Computed values

Formula & Space group & Case & Theory & Remark & Highest optical phonon frequency at Γ [cm-1] \\
\hline
Hg3CdS2Se2 & Cmm2 & - & DFT (PBEsol) & without LO-TO splitting & 262 \\
BiCu$_3$S$_2$Te$_2$ & Cmm2 & - & PET-OMat-S (machine-learned potential) & without LO-TO splitting & 313 \\
Sr$_2$Ca$_2$SbBiO & I4mm & uniaxial [001] strain of -2% & DFT (r2SCAN) & without LO-TO splitting & 303 \\
Pb$_4$PBiO & I4mm & - & DFT (r2SCAN) & without LO-TO splitting & 326 \\
Y$_2$NiGeO$_6$ & R$\bar{3}$ & - & DFT (r2SCAN) & without LO-TO splitting & 724 \\
Ti3GeN2 & P63/mmc & - & DFT (PBEsol) & without LO-TO splitting & 586 \\
AlTiH$_6$ & R$\bar{3}$ & - & PET-OMat-S (machine-learned potential) & doubtful: it relaxed to a cell whose proportions differ from the given one's by over 8%; without LO-TO splitting & 1833 \\
Cd7Se3Te4 & R3m & - & DFT (PBEsol) & without LO-TO splitting & 190 \\